{"formula": "reaction InH(g) → In(g) + H(g)", "xc": "r2SCAN-D4//ωB97X-D3(BJ)", "remark": "not checked against measurements", "dissociation energy at 0 K [eV]": 2.42}